crystal  space group  system  method  result
LaPd4ZnAl2  R-3m  In substituting for Zn, 1 in 4  r2SCAN  cell parameter a 4.293 Å; cell length c 26.86 Å; average nearest-neighbor distance at the 8-coordinate dopant site 2.676 Å; change in average atomic volume 1.636 %
Cd<sub>3</sub>Zn<sub>14</sub>AuSe<sub>12</sub>Te<sub>6</sub>  Cm, No. 8  -  r2SCAN  cell parameter a 15.59 Å; cell length b 12.30 Å; cell length c 9.986 Å
Mg<sub>2</sub>AuAl  Fmmm, No. 69  -  r2SCAN  cell parameter a 5.837 Å; cell length b 5.796 Å; cell length c 8.350 Å; density 6.409 g/cc; average nearest-neighbor distance ⟨d<sub>NN</sub>⟩ 2.898 Å; average distance from Mg to its 12 nearest neighbors 2.923 Å
ordered Mg<sub>0.5</sub>Zn<sub>0.5</sub>S  P3m1, No. 156  Au replacing Mg, substituted fraction x = 1/9  r2SCAN  cell parameter a 3.889 Å; cell length c 6.436 Å; average nearest-neighbor distance at the 4-coordinate dopant site 2.467 Å; change in average atomic volume -0.044 %